First-principles data

- TiCoNiSi₆ [I4mm]: PBE formation energy -0.4 eV per atom